Simulation summary

Formula; Space group; System; Method; Remark; Result
GaMoAs; I4mm; -; RPBE; -; "mean density of states in a window of roughly ±0.2 eV centred on EF 0.217 states/eV per atom; average Fermi velocity 3.580 10⁵ m/s"
ordered W0.5Mo0.5Si2; -; (010) surface slab, ~8 Å thick ({001} of the parent tetragonal lattice), outermost Si replaced by As; LDA (VWN); doubtful; mean density of states in a window of roughly ±0.2 eV centred on EF 0.759 states/eV per atom
NiCoSi2As2; R3m; (11-20) facet, 6.1 Å thick layer; LDA; -; mean density of states in a window of roughly ±0.2 eV centred on EF 0.590 states/eV per atom
Zr; Fm-3m; (001) surface, 11.2 Å film; r2SCAN; -; mean density of states in a window of roughly ±0.2 eV centred on EF 1.738 states/eV per atom
MnCrSe2; P-3m1; (10-10) facet, 13.2 Å thick layer; PBE; not the ground state; "mean density of states in a window of roughly ±0.2 eV centred on EF 0.557 states/eV per atom; spin polarization near the Fermi level 1.19 %; maximum atom-resolved spin moment 4.001 Bohr magnetons"
MoSi2-type Hf2Cu; I4/mmm; -; PBEsol; -; "mean density of states in a window of roughly ±0.2 eV centred on EF 0.512 states/eV per atom; average Fermi velocity 3.866 10⁵ m/s"
gold (Au); -; (111) surface slab, ~7 Å thick, outermost Au replaced by Pd; PBEsol; doubtful; mean density of states in a window of roughly ±0.2 eV centred on EF 1.445 states/eV per atom
tetragonal Fe2As; P4/nmm; (100) surface, 7.3 Å film; LDA; -; "mean density of states in a window of roughly ±0.2 eV centred on EF 1.124 states/eV per atom; spin polarization near the Fermi level -57.35 %; maximum atom-resolved spin moment 2.538 Bohr magnetons"
LaRh2B2C; I4/mmm; (100) surface, 3.9 Å film; PBEsol; -; mean density of states in a window of roughly ±0.2 eV centred on EF 0.413 states/eV per atom
hcp Re; P63/mmc; (0001) surface, 11.1 Å film; PBEsol; -; mean density of states in a window of roughly ±0.2 eV centred on EF 0.830 states/eV per atom
TaMo2S5Se; Cm; -; optB88-vdW; -; mean density of states in a window of roughly ±0.2 eV centred on EF 0.316 states/eV per atom
AlRe2B2; Cmmm; (110) facet, 5.8 Å thick layer; LDA; -; mean density of states in a window of roughly ±0.2 eV centred on EF 0.777 states/eV per atom